Simulation summary

PET-OMat-S (machine-learned potential) predicts that the Va_Te× defect (site 1 of 2) in Sc₅Te₂ [Cmcm] (supercell size: 28 atoms, chemical potential limit: Sc-rich) has an E_form of 1.30 eV. r2SCAN gives a (001)-oriented CrNi₂ surface [I4/mmm] (21.3 Å thin film) a surface formation energy of 2.51 J/m². PBEsol predicts that a (0001)-oriented V₄Mo surface [R3̄m] (8.7 Å thin film) has a WF of 3.79 eV. r2SCAN+SOC gives a (112̄0)-oriented MoRu₇ surface [P6̄m2] (5.4 Å thin film) a mean density of states in a window of roughly ±0.2 eV centred on EF of 1.319 states/eV per atom.